First-principles data

- the reaction CH2CCHCHCHCHCC* → CCHCHCHCHCC* + CH2* on Al/Cu-terminated θ-CuAl2(101): RPBE//rev-vdW-DF2 (remark: not checked against measurements) reaction energy (each species adsorbed separately) 0.36 eV
- (111) surface of germanium with every outermost atom terminated by a single hydrogen atom, etch step (*Ge)GeCl3 + Cl2(g) → *GeCl + GeCl4(g) (Cl2 breaking the last Ge-Ge back bond; once the site has reacted with 2 HCl), lateral cell size: 1.25 nm²: rev-vdW-DF2//r²SCAN+rVV10 (remark: not checked against measurements; may include the relief of strain in an etched pit) reaction energy (from the separated reactants to the separated products) -2.07 eV
- splitting of Ir(acac)2 adsorbed on Ir(100) into surface-bound Ir(CH3C(O)CHC(CH2)O)(acac) and one H adatom, acac: acetylacetonate: rev-vdW-DF2 (remark: this method puts whole depositions too far uphill) reaction energy (each species adsorbed separately) -0.65 eV
- adsorbate-free monoclinic ZrO2(-111), reaction ZnEt* → Zn* + Et* (further dissociation; following ZnEt2 → ZnEt* + Et*; the grafted Zn is bonded to one O of the surface), 1.33 nm² simulation cell: rev-vdW-DF2//r²SCAN+rVV10 (remark: not checked against measurements) reaction energy 2.24 eV